DFT results

wurtzite-phase Al0.86B0.14N(0001) layer between two tantalum (111) contacts held at the same potential, 8 cation planes thick, ordered alloy with zigzag chains of the rarer cation, bcc Ta strained to fit the film, single domain, at the interface that the polarization points away from by r2SCAN+rVV10 (remark: not checked against measurements; an electrode reconstructed; an interface reacted) -> areal density of Al(film)–Ta(electrode) contacts 23.3 per nm², minimum d(Al–Ta) across the interface (film Al, electrode Ta) 2.83 Å, mean contact distance between the film's aluminum and the electrode's tantalum atoms 3.10 Å